Computed values

We ran r2SCAN on PtO (P42/m) and found that its theoretical density is 14.41 g/cm³, its mean nearest-neighbor separation is 2.067 Å, its unit-cell parameter a is 5.768 Å, its cell parameter along the c axis is 5.848 Å and its mean distance between the oxygen site and the 4 closest atoms is 2.083 Å. In the lab, PtO (tetragonal, P42/mmc) shows a density of 14.1 g/cm³ (298 K).
We ran PBEsol on Ca$_{2}$NiPdO$_{6}$ (R3) (remark: doubtful) and found that its harmonic mean of the directional hole effective masses is 4.487 m_e.
When CdZnO$_{2}$ (P3m1) (ε_[1-100] = -1%, uniaxial) is calculated with PBEsol, the elastic strain energy is 0.350 meV/atom and the longitudinal stress in uniaxial tension (+) or compression (−) is -0.716 GPa.
When VW$_{4}$Ge$_{3}$ (I4/mcm) is calculated with PBEsol+DMFT, the largest persistent d-electron local moment in the paramagnet is 0.180 μB, the largest unscreened (instantaneous) d-shell local moment is 1.851 μB and the mass enhancement factor is 1.074.